PdGa3Sn in P21/m, (010) surface, 7.8 Å film by PBEsol -> work function 4.3 eV